DFT results

| Formula | Symmetry | System | Theory | Remark | Result |
|---|---|---|---|---|---|
| intermetallic Au₅Ag | P6̄2m | - | r²SCAN+SOC | - | density of states within about 0.2 eV of the Fermi level 0.293 states/eV per atom |
| In₂AuCoSb₂ (indium gold cobalt antimonide) | - | (112̄0) thin film, about 9 Å thick, orientation given in the ordered crystal's axes, with tin in place of the outermost indium | DFT-r2SCAN | - | density of states within about 0.2 eV of the Fermi level 0.548 states/eV per atom |
| GeSbTe₃ | R3m | freestanding sheet, 2 monolayers | DFT (LDA) | doubtful | density of states within about 0.2 eV of the Fermi level 0.508 states/eV per atom |
| BaAu2 | I41/amd | (110) surface, 6.3 Å film | DFT-HSE06 | - | density of states within about 0.2 eV of the Fermi level 0.147 states/eV per atom |
| K₂NaZnF₆ (potassium sodium zinc fluoride) | - | (110) thin film, thickness t ≈ 9 Å | PBEsol+D3(BJ) | - | density of states within about 0.2 eV of the Fermi level 0.787 states/eV per atom |
| Fe₂Co₂Ge (iron cobalt germanide) | - | (0001) thin film, about 12 Å thick, orientation given in the ordered crystal's axes, with nickel in place of the outermost iron | PBEsol+SOC | - | density of states within about 0.2 eV of the Fermi level 0.937 states/eV per atom; largest spin moment on one atom 2.388 μB; largest orbital moment on one atom, in size 0.066 μB |
| intermetallic TiNb (110) surface | P4/mmm | 12.1 Å thick film | DFT-PBEsol | - | density of states within about 0.2 eV of the Fermi level 1.560 states/eV per atom |
| PtSeTe (112̄0) surface | P3m1 | 3.9 Å thick film | DFT (LDA) | - | density of states within about 0.2 eV of the Fermi level 0.237 states/eV per atom |
| La3Ag3In | P-1 | (001) surface, 14.6 Å film | DFT-HSE06 | - | density of states within about 0.2 eV of the Fermi level 0.767 states/eV per atom |
| intermetallic Ru₃RhPt₂ (112̄0) surface | P3m1 | 5.4 Å thick film | DFT-HSE06 | - | density of states within about 0.2 eV of the Fermi level 0.992 states/eV per atom |
| LaZnNiGe2 | I-4m2 | (100) surface, 6.2 Å film | r²SCAN+rVV10 | doubtful | density of states within about 0.2 eV of the Fermi level 0.548 states/eV per atom |
| Sc₂BiSe (scandium bismuth selenide) | R3̄m | - | DFT-r2SCAN | - | density of states within about 0.2 eV of the Fermi level 0.512 states/eV per atom; mean Fermi velocity 4.411 10⁵ m/s |
| Ca2Cu4SiGe | P-3m1 | (10-10) surface, 10.6 Å film | PBEsol+D3 | doubtful | density of states within about 0.2 eV of the Fermi level 0.455 states/eV per atom |
| ZrNbMn2 | Fm-3m | (110) surface, 6.5 Å film | DFT-HSE06 | - | density of states within about 0.2 eV of the Fermi level 0.580 states/eV per atom; spin polarisation near the Fermi level -32.90 %; largest spin moment on one atom 3.705 μB |
| intermetallic SrScIn | - | (100) thin film, about 7 Å thick, orientation given in the ordered crystal's axes, with magnesium in place of the outermost indium | DFT (LDA) | - | density of states within about 0.2 eV of the Fermi level 1.405 states/eV per atom |
| NbPtS₂Se₂ | Pm | freestanding sheet, 2 monolayers | optB88-vdW | - | density of states within about 0.2 eV of the Fermi level 0.548 states/eV per atom |
| Sc₃ZnGa₃Ge₂ (scandium zinc gallium germanide) | P6̄2m | (101̄0) facet, 11.8 Å thick film | DFT (LDA) | - | density of states within about 0.2 eV of the Fermi level 0.442 states/eV per atom |
| AgF₃ (silver fluoride) | Pnma | (100) facet, 8.6 Å thick film | SOGGA | - | density of states within about 0.2 eV of the Fermi level 0.356 states/eV per atom |
| La₃Ga₂Ge₄ (lanthanum gallium germanide) | C2/m | (110) facet, 12.0 Å thick film | DFT-HSE06 | - | density of states within about 0.2 eV of the Fermi level 0.291 states/eV per atom |
| AgCu3 | P4/mmm | (110) surface, 7.6 Å film | HSE12 | doubtful | density of states within about 0.2 eV of the Fermi level 0.174 states/eV per atom |
| intermetallic NiAuIn₂ (101̄0) surface | P3̄m1 | 10.8 Å thick film | DFT-HSE06 | - | density of states within about 0.2 eV of the Fermi level 0.377 states/eV per atom |
| LaCu2P2 | I4/mmm | (100) surface, 3.9 Å film | r²SCAN+SOC | - | density of states within about 0.2 eV of the Fermi level 0.323 states/eV per atom |
| intermetallic V₂W | - | (101̄0) thin film, parent-cubic {211} orientation, thickness of about 11 Å, with replacement of the outermost vanadium by niobium | DFT-HSE06 | - | density of states within about 0.2 eV of the Fermi level 0.806 states/eV per atom |
| intermetallic Mg₂Pd₃Zn (101) surface | P4/mmm | 11.4 Å thick film | DFT-r2SCAN | doubtful | density of states within about 0.2 eV of the Fermi level 0.328 states/eV per atom |